Simulation summary

wurtzite CdSe (P63mc) with Cl on 6.25% of the Se sites (1.1×10²¹ cm⁻³), periodic array of neutral dopants, at the undoped r2SCAN+rVV10 lattice, no spin-orbit coupling; TASK on r2SCAN geometries (remark: the same calculation in HSE06 missed its lab check); calculated change in the band gap (undoped host with as many electrons in jellium) -0.087 eV; rise of the absorption edge (undoped host with as many electrons in jellium) 1.340 eV; optical effective mass (undoped host with as many electrons in jellium) 0.468 m_e; unscreened plasma energy (undoped host with as many electrons in jellium) 1.80 eV
O-vacancy defect with NH added, near the a-SiO$_{2}$/a-InGaZnO$_{4}$ heterointerface, 1.3 Å into the amorphous InGaZnO4 from interface 1; HSE06 (remark: one site in one model; the passivant doesn't stay bonded at the defect; the defect moves or rebonds away from this site; this method missed its lab check); isotropic N-14 hyperfine coupling of the atom with the most spin (charge state +5) 18.2 MHz
Ge–Si bond oxidation by aqueous H$_{2}$O$_{2}$/NH$_{3}$ in the Ge(OH)$_{3}$-SiH$_{3}$ cluster model of SiGe, 3 further explicit waters, etchant at 1 mol/L, its parts already together, multistep oxidation; B3LYP-D4/C-PCM (remark: this method missed its lab check; ωB97M-V's barriers for Ge and SiGe are far above those from measured etch rates); Gibbs energy rise at 25 °C (between the two points that set ωB97M-V's barrier) 50.6 kJ/mol
α-cristobalite SiO$_{2}$ cut along the (101) plane and hydroxylated to 4.9 Q³ Si–OH groups per nm², etch step (*CH2)Si(CH3)3 + HF(g) + NH3(g) → *CH3 + NH3(g) + SiF(CH3)3(g) (HF breaking the last Si-C back bond, with NH3 as the proton's relay), 1.63 nm² cell; HSE06-D3(BJ)//r2SCAN+rVV10 with a CCSD(T) cluster correction (remark: not checked against measurements); co-adsorption energy of both molecules before reaction (negative if bound) -1.38 eV; reaction energy (from the separated reactants to the separated products) -1.18 eV; reaction energy (from the separated reactants to the adsorbed products, before desorption) -2.15 eV; desorption energy of both gaseous products 0.97 eV
4H-SiC(0001), with one H on each top Si atom, etch step (*C)3Si• + CH2F2(g) → (*C)3SiF + CH2F(g) (the dangling bond taking F from CH2F2), 0.98 nm² cell; transition-state theory on HSE06-D3(BJ)//r2SCAN+rVV10 with a CCSD(T) cluster correction (remark: this method missed its lab check on barriers; on the hexagonally stacked one of this polytype's two terraces; semilocal DFT tends to lower or remove radicals' barriers); log10 of the rate of crossing the barrier in s⁻¹ (from the gas at 1 Torr, per free site, 25 °C) -14.8; log10 of the rate of crossing the barrier in s⁻¹ (from the gas at 1 Torr, per free site, 250 °C) -7.1; log10 of the rate of crossing the barrier in s⁻¹ (from the gas at 1 Torr, per free site, 600 °C) -2.8; log10 of the rate constant of crossing the barrier in s⁻¹ (from the adsorbed state, 25 °C) -6.6
bare rutile GeO$_{2}$(110), ordered monolayer of the phosphonic acid C18H39O3P (R-PO(OH)2 → RPO3H* + H*, R = octadecyl, H* on a surface anion), 3.74 molecules per nm², 2 per cell; BEEF-vdW on rev-vdW-DF2 geometries (remark: this kind of calculation missed its lab check; sensitive to the slab's thickness; such changes were mostly too negative; protons moved, so the layer isn't quite the equation's product); change in work function on coating (the step in the vacuum level, with no band bending) -2.41 eV
initially bare Rh(111), after adsorbing 12.1 O per nm², reaction 1/2 O2(g) → O(surface), 0.75 nm² cell; RPBE//r2SCAN+rVV10 (remark: r2SCAN+rVV10 missed its lab check; a rebuilt layer, which a real surface needn't reach; r2SCAN+rVV10's magnetism here may be an artefact); mean reaction energy (from zero up to this coverage) -1.12 eV; mean reaction energy (from 8.0 per nm² up to this coverage) -0.59 eV
complex of one oxygen vacancy and 2 fluorine atoms near the interface of orthorhombic-phase Hf$_{0.5}$Zr$_{0.5}$O$_{2}$(100) on amorphous SiO$_{2}$, 5.7 Å into the amorphous SiO2 from interface 1; HSE06 (remark: one site in one model); net spin moment (charge state 0) 0.00 μB
SiO2 on the polar faces of GaN, Ga atom (bonded to 1 O at 1.79 Å and 2 N at 1.84 to 1.85 Å; bonded to the added O; 0.9 Å into the GaN from the interface at the Ga face (0001) of GaN) at a Ga dangling bond (backed by three N) with added O (charge +1; 0.3 Å into the GaN from the interface at the Ga face (0001) of GaN) in a stack; HSE06 (remark: one small model of the interface); intrinsic-atomic-orbital (IAO) charge of Ga (ground state) 1.03 e
aqueous Cd–Se oxidation reaction between Br$_{2}$ and the Cd(OH)(H$_{2}$O)$_{2}$–SeH molecular cluster model of CdSe, 3 further explicit waters, etchant at 1 mol/L, multistep oxidation; ωB97M-V/C-PCM//B3LYP-D4 (remark: this method missed its lab check; no saddle was found, so a constrained structure stands in for it; in ωB97M-V/SMD it lies below a neighboring minimum, so is no barrier from that side; includes the metal's uptake of water; the metal may hold too few waters); Gibbs energy of the second transition state relative to the separated reactants (Br-Br breaks, 25 °C) -61.0 kJ/mol
reaction Al(N(CH3)2)Cl2* → Al(N(CH3)2)Cl* + Cl* on Al/Cu-terminated η2-CuAl(001) (axes b < c < a); harmonic transition-state theory on optB88-vdW//rev-vdW-DF2 (remark: the same calculation in rev-vdW-DF2 missed its lab check on barriers); log10 of the forward rate constant in s⁻¹ (200 °C) 9.3; log10 of the forward rate constant in s⁻¹ (300 °C) 9.9; log10 of the forward rate constant in s⁻¹ (400 °C) 10.4; log10 of the backward rate constant in s⁻¹ (300 °C, per site at unit coverages) 9.1; log10 of the reaction probability per collision from the gas (300 °C) 0.0
ZnInGaO4 in R3m, Ta on Zn's site, ordered model, charge +3, no free-carrier scattering, 1e20 defects/cm³; r2SCAN + T-matrix and Boltzmann transport (remark: this method missed its lab check on dopants that give free carriers; the defect's scattering is probably a little low; the real, disordered material conducts heat much less well); mean phonon-defect scattering rate (0.5 THz) 0.076 ns⁻¹; mean phonon-defect scattering rate (1 THz) 1.8 ns⁻¹
bare (001) surface of C54-TiSi$_{2}$, surface Ti atom (bonded to H and 8 Si; level with the adsorbate-free surface's top heavy atom) beside intact adsorbed SiH3Cl, coverage 0.64 per nm²; r2SCAN+rVV10 (remark: the thin slab distorts; the surface is metastable, as it has a lower form; at best metastable, as a reacted form is lower); bond length Ti-H 1.94 Å; shortest bond length Ti-Si 2.59 Å; longest bond length Ti-Si 2.84 Å
net deposition reaction Ru(CO)$_{5}$ (g) + 2 Al(C$_{2}$H$_{5}$)$_{3}$ (g) -> RuAl$_{2}$ (s) + 6 C$_{2}$H$_{4}$ (g) + 5 CO (g) + 3 H$_{2}$ (g); ωB97M(2) with measured sublimation enthalpies and rev-vdW-DF2's formation energy of the solid (remark: the same calculation in ωB97M-V missed its lab check); reaction enthalpy at 298 K 5.30 eV
CH$_{3}$C(CH)O* + O* → CH$_{3}$C(C)O* + OH* step on the (111) surface of Pt; rev-vdW-DF2 (remark: not checked against measurements); reaction energy (each species adsorbed separately) -0.10 eV
clean diamond (001) 2x1, neutral Sn atom on C's site, 1.01 nm² cell; RPBE//r2SCAN+rVV10 (remark: r2SCAN+rVV10 missed its lab check; a structure isn't fully relaxed; includes a rearrangement of the surface; its electronic state is in doubt); segregation energy from the ninth atomic layer to the top atomic layer (negative if favourable) -12.91 eV
boundary in a bicrystal of WC-type TaN twinned on (30$\bar{3}$4); LAK + Landauer transport (remark: the same calculation in r2SCAN missed its lab check on pure metals' clean boundaries; a lower structure may exist; sensitive to the cell, as the crystal has few channels); specific resistance 152 fΩ m²; mean electron reflection probability 78.0 %; Landauer conductance per area 0.005144 ×10¹⁵ S/m²
gaseous ScCl2(NMe2), name: dichloro(dimethylamido)scandium; binary-encounter-Bethe (BEB) theory on Hartree-Fock orbitals with an ωB97M-V threshold (remark: not checked against measurements); electron-impact ionization rate coefficient (Maxwellian electrons, kT = 2 eV) 3.9e-16 m³/s; electron-impact ionization rate coefficient (Maxwellian electrons, kT = 3 eV) 3.3e-15 m³/s; electron-impact ionization rate coefficient (Maxwellian electrons, kT = 5 eV) 2.2e-14 m³/s; electron-impact ionization rate coefficient (Maxwellian electrons, kT = 10 eV) 1.2e-13 m³/s
the second transition state in the aqueous cleavage of the Zn-Te bond of Zn(OH)(H2O)2-TeH (a cluster model of ZnTe) by HBr, 3 further explicit waters, etchant at 1 mol/L, its parts already together, a path on which the metal first binds the new group; at this point: Zn-Te breaks; ωB97M-V/SMD//B3LYP-D4; Zn-Te Wiberg bond order (bond to the leaving group) 0.08; intrinsic atomic orbital charge on the central Zn 1.49 e; intrinsic atomic orbital charge on the leaving Te -0.79 e
trimolybdenum silicide in Pm$\bar{3}$n, cubic, cadmium diffusion by exchange with a vacancy, on Mo's site, paired with a vacancy of Mo, rich limits set by the pure elements or spontaneous vacancies, ignoring other compounds; r²SCAN (remark: this method missed its lab check; an upper bound; diffusion in real samples may be far faster); activation energy of diffusion with equilibrium vacancies (Mo-rich) 4.19 eV; activation energy of diffusion with equilibrium vacancies (Si-rich) 3.75 eV
cyclo[CH$_{2}$CH$_{2}$CH$_{2}$CH$_{2}$CH]* → cyclo[CH$_{2}$CH$_{2}$CH$_{2}$CHCH]* + H* on Al/Ru-terminated RuAl(110); rev-vdW-DF2 (remark: this method missed its lab check); activation barrier from the adsorbed reactant 0.07 eV
amorphous In-Ga-O with In:Ga = 2:1, Ga atom (bonded to 4 O; 2.65 Å from the defect) at interstitial H (charge -1; as H on metal; nearest metals In at 1.7 Å, Ga at 2.6 Å, In at 2.8 Å, In at 3.0 Å and In at 3.4 Å); r²SCAN (remark: such values missed their lab check; a learned potential made the glass; usually not the lowest form at this charge; includes a lasting rearrangement of the glass); quadrupole coupling C_Q of ⁷¹Ga 13.0 MHz; field-gradient asymmetry η 0.57
(001)-oriented ferroelectric PbZr$_{0.5}$Ti$_{0.5}$O$_{3}$ film (P4mm) sandwiched between short-circuited cobalt-terminated CoAl(001) electrodes, 16 cation planes thick, ending in (Zr,Ti)O2 below and PbO above, ordered alloy, CsCl-type CoAl strained to fit the film, abrupt single-domain model, polarized away from the top interface; PBEsol with a finer k-mesh on r2SCAN+rVV10 geometries (remark: the same calculation in HSE06 missed its lab check; sensitive to spin; a band edge is near the Fermi level in r2SCAN+rVV10, so carriers may spill into the film); electron barrier (interface that the polarization points away from) 1.26 eV; electron barrier (interface that the polarization points toward) 0.01 eV; hole barrier (interface that the polarization points away from) 1.15 eV; hole barrier (interface that the polarization points toward) 2.41 eV
gaseous PtCl3, name: platinum trichloride; G0W0@ωB97X-D3(BJ)//ωB97X-D3(BJ) (remark: not checked against measurements); binding energy of occupied level 1 (counted from the highest, with levels of like energy grouped) 10.4 eV; binding energy of occupied level 2 (counted from the highest, with levels of like energy grouped) 10.6 eV; binding energy of occupied level 3 (counted from the highest, with levels of like energy grouped) 10.8 eV; binding energy of occupied level 4 (counted from the highest, with levels of like energy grouped) 11.0 eV; binding energy of occupied level 5 (counted from the highest, with levels of like energy grouped) 11.5 eV; binding energy of occupied level 6 (counted from the highest, with levels of like energy grouped) 11.6 eV